Q: What does PBEsol+D3 give for In2S3 [R-3c]?
A: The min. optical phonon freq. at Γ (imag. as negative) is 58.99 1/cm.

Q: What does HSE06+D3(BJ) give for ordered InSe0.25S0.75 [Cm, monoclinic] ((100) plane strained biaxially by -0.5%)?
A: The min. optical phonon freq. at Γ (imag. as negative) is 46.71 1/cm.

Task: estimate the r²SCAN result for wurtzite BeTe [P63mc] (+0.75% biaxial strain in the (11-20) plane).
Answer: min. optical phonon freq. at Γ (imag. as negative) 70.09 1/cm, lattice thermal conductivity (κ_xx + κ_yy + κ_zz)/3 at 300 K 57.81 W/(m K), κ_L (⊥ c, 300 K) 58.22 W/(m K), lattice contribution to the c-axis thermal conductivity at 300 K 57.01 W/(m K) and directionally averaged lattice thermal conductivity at 300 K without isotope scattering 111.4 W/(m K)

Task: estimate the HSE result for Ag2CdGeSe2S2 [P1, triclinic].
Answer: min. optical phonon freq. at Γ (imag. as negative) 28.88 1/cm

Task: estimate the LDA result for VMn2 [I4/mmm].
Answer: min. optical phonon freq. at Γ (imag. as negative) 179.6 1/cm

Q: What does r²SCAN+D3(BJ) give for 1T-NbTe2 (at 1 gigapascals)?
A: The min. optical phonon freq. at Γ (imag. as negative) is 114.3 1/cm.

Task: estimate the Stillinger-Weber (force field) result for Cd4Zn2S3Se3 [P3m1, trigonal].
Answer: min. optical phonon freq. at Γ (imag. as negative) 39.30 1/cm

Q: What does r²SCAN give for NbPS [Immm]?
A: The min. optical phonon freq. at Γ (imag. as negative) is 130.5 1/cm.